Q: What does LDA give for an isolated sheet of CdTeMoO6 (+0.5% biaxial strain in its plane)?
A: The electron affinity χ is 4.93 eV.

Task: estimate the r²SCAN result for a sheet of Bi2S3 (-2% biaxial strain in its plane).
Answer: electron affinity χ 4.14 eV

Q: What does r²SCAN give for an isolated sheet of TiSeTe (remark: doubtful)?
A: The electron affinity χ is 5.20 eV.

Task: estimate the vdW-DF-cx result for an isolated sheet of TlF.
Answer: electron affinity χ 1.91 eV